DFT results

## NbLiO3 (Cc), external pressure of 12 GPa
DFT (r2SCAN) results
remark: doubtful: it includes the strain energy of another functional's geometry
enthalpy with the R-3c phase taken as zero: -47.89 meV atom⁻¹

## LaLuO3 (P63/mmc), at 4 GPa
PET-MAD-S 1.6 (machine-learned potential) results
enthalpy with the R-3c phase taken as zero: 35.74 meV atom⁻¹

## Sc2O3 (R-3), at 4 GPa
r2SCANh results
remark: doubtful: it includes the strain energy of another functional's geometry
enthalpy with the R-3c phase taken as zero: 77.88 meV atom⁻¹